tetragonal As1 Cu1 In2 S2 [I-4m2, #119] was studied in HSE06 hybrid DFT, where its calculated smallest direct gap equals 0.70 eV, its calculated fundamental gap including spin–orbit effects equals 0.69 eV, its mass per unit volume equals 5.04 g/cm^3 and its energy relative to the most stable decomposition products equals 34 meV per atom.
Within r2SCAN meta-GGA, hexagonal Hg3 Ho1 [P63/mmc, #194] is found to have a volume of 23.0 Å3/atom.